DFT results

Crystal & Symmetry & Functional & Atomic volume [Å³ per atom] \\
\hline
La3YSc4Sb4 & I4mm & GGA-PBEsol & 27 \\
trigonal ScAgSe$_2$ & P3m1 & SevenNet-0 (machine-learned potential) & 24 \\
triclinic HfVTa$_4$Nb$_4$ & P-1 & r²SCAN & 18 \\
In3AlP4 & P-4m2 & PET-OMat-S (machine-learned potential) & 25 \\